First-principles data

At the PBE+D3(BJ) level, In₂AlAs₃ (space group #156) (remark: without LO-TO splitting) shows a highest Γ-point phonon frequency of 353 cm^-1.
At the GFN1-xTB (tight binding) level, Ge₃Si₅ (space group #25) (+3% biaxial (001) strain at constant perpendicular cell length) (remark: without LO-TO splitting) shows a highest Γ-point phonon frequency of 385 cm^-1.
At the MACE-MPA-0 (machine-learned potential) level, Mg₂HgIn₂Si (space group #6) (remark: without LO-TO splitting) shows a highest Γ-point phonon frequency of 218 cm^-1.
At the DFT-PBEsol level, WB₄ (space group #71) (+0.75% biaxial strain parallel to (001)) (remark: without LO-TO splitting) shows a highest Γ-point phonon frequency of 863 cm^-1.